First-principles data

According to r2SCAN meta-GGA, intermetallic Ba2AuZn6Al in C2/m has an abs. cross section per particle volume (small sphere in water, 400–700 nm) of 17 μm²/μm³ and an abs. cross section per particle volume (small sphere in water, 700–1350 nm) of 4.3 μm²/μm³. At the r2SCAN meta-GGA level, intermetallic Mg3Au4Ga2 in C2/m shows an abs. cross section per particle volume (small sphere in water, 400–700 nm) of 13 μm²/μm³ and an abs. cross section per particle volume (small sphere in water, 700–1350 nm) of 3.2 μm²/μm³. According to r2SCAN meta-GGA, intermetallic Sr2Pd3Ga4Sn in P-4m2 has an abs. cross section per particle volume (small sphere in water, 400–700 nm) of 25 μm²/μm³ and an abs. cross section per particle volume (small sphere in water, 700–1350 nm) of 5.5 μm²/μm³. At the r2SCAN meta-GGA level, VMo4Si3 (vanadium molybdenum silicide) in I4/mcm shows an abs. cross section per particle volume (small sphere in water, 400–700 nm) of 11 μm²/μm³ and an abs. cross section per particle volume (small sphere in water, 700–1350 nm) of 3.9 μm²/μm³. At the r2SCAN meta-GGA level, intermetallic Ta2Rh5Pt in Pbam shows an abs. cross section per particle volume (small sphere in water, 400–700 nm) of 6.1 μm²/μm³ and an abs. cross section per particle volume (small sphere in water, 700–1350 nm) of 3.5 μm²/μm³. At the r2SCAN meta-GGA level, intermetallic CaNi2In2 in C2/m shows an abs. cross section per particle volume (small sphere in water, 400–700 nm) of 24 μm²/μm³ and an abs. cross section per particle volume (small sphere in water, 700–1350 nm) of 5.3 μm²/μm³. At the r²SCAN+rVV10 level, AgBi2TeS3 in R-3m shows an abs. cross section per particle volume (small sphere in water, 400–700 nm) of 6.2 μm²/μm³ and an abs. cross section per particle volume (small sphere in water, 700–1350 nm) of 3.7 μm²/μm³. At the r2SCAN meta-GGA level, intermetallic Ca2Pt2Sn3 in C2/m shows an abs. cross section per particle volume (small sphere in water, 400–700 nm) of 20 μm²/μm³ and an abs. cross section per particle volume (small sphere in water, 700–1350 nm) of 5.9 μm²/μm³. According to r2SCAN meta-GGA, intermetallic Mg2Cu2Al3 in C2/m has an abs. cross section per particle volume (small sphere in water, 400–700 nm) of 10 μm²/μm³ and an abs. cross section per particle volume (small sphere in water, 700–1350 nm) of 3.8 μm²/μm³. At the r2SCAN meta-GGA level, FeCoAl2 in P4/mmm shows an abs. cross section per particle volume (small sphere in water, 400–700 nm) of 18 μm²/μm³ and an abs. cross section per particle volume (small sphere in water, 700–1350 nm) of 6.0 μm²/μm³. According to r2SCAN meta-GGA, Y6SnS4 (yttrium tin sulfide) in Cmcm has an abs. cross section per particle volume (small sphere in water, 400–700 nm) of 32 μm²/μm³ and an abs. cross section per particle volume (small sphere in water, 700–1350 nm) of 7.9 μm²/μm³. According to r2SCAN meta-GGA, Y2WMoC3 (yttrium tungsten molybdenum carbide) in Cm has an abs. cross section per particle volume (small sphere in water, 400–700 nm) of 15 μm²/μm³ and an abs. cross section per particle volume (small sphere in water, 700–1350 nm) of 6.4 μm²/μm³. At the r2SCAN meta-GGA level, intermetallic Y2Pt3GaAl4 in P-4m2 shows an abs. cross section per particle volume (small sphere in water, 400–700 nm) of 23 μm²/μm³ and an abs. cross section per particle volume (small sphere in water, 700–1350 nm) of 5.2 μm²/μm³. At the r²SCAN+rVV10 level, BaAu2Sb2 (barium gold antimonide) in P4/nmm shows an abs. cross section per particle volume (small sphere in water, 400–700 nm) of 17 μm²/μm³ and an abs. cross section per particle volume (small sphere in water, 700–1350 nm) of 7.7 μm²/μm³. According to r2SCAN meta-GGA, intermetallic Y2Mg3Rh2 in C2/m has an abs. cross section per particle volume (small sphere in water, 400–700 nm) of 19 μm²/μm³ and an abs. cross section per particle volume (small sphere in water, 700–1350 nm) of 6.0 μm²/μm³. At the r2SCAN meta-GGA level, AgGeS2 in Pmn21 shows an abs. cross section per particle volume (small sphere in water, 400–700 nm) of 13 μm²/μm³ and an abs. cross section per particle volume (small sphere in water, 700–1350 nm) of 4.9 μm²/μm³.